Simulation summary

Within DFT (r2SCAN), KMgMnSb2 [I-4m2] is found to have an E_f of -0.48 eV per atom.
Co5Ni4Be11 [P4/mmm] was studied in DFT (r2SCAN), where its E_f equals -0.32 eV per atom.
Within r2SCANh, BiInO3 [R3c] is found to have an E_f of -1.51 eV per atom.
Within DFT (r2SCAN), ordered CsIn0.5Ga0.5H2 [P21/m] is found to have an E_f of -0.28 eV per atom.
CaCrO3 [Pnma] was studied in r2SCAN+U, where its E_f equals -2.64 eV per atom.
Within hybrid DFT (HSE06), Sm4Ni3WO12 [P-1] is found to have an E_f of -2.70 eV per atom.
Within r2SCAN+U, gillespite-type BaCrSi4O10 is found to have an E_f of -3.05 eV per atom.
Within hybrid DFT (HSE06), MgHfO3 [R-3] is found to have an E_f of -3.25 eV per atom.
Within DFT (r2SCAN), LuIr3Be2 [P6/mmm] is found to have an E_f of -0.69 eV per atom.
SiH2IF [Cmc21] was studied in r2SCAN+D4, where its E_f equals -0.93 eV per atom.
Within DFT (r2SCAN), Rb5KO3 [Amm2] is found to have an E_f of -1.05 eV per atom.
Within DFT (r2SCAN), BaMn2N2 [P-3m1] is found to have an E_f of -0.57 eV per atom.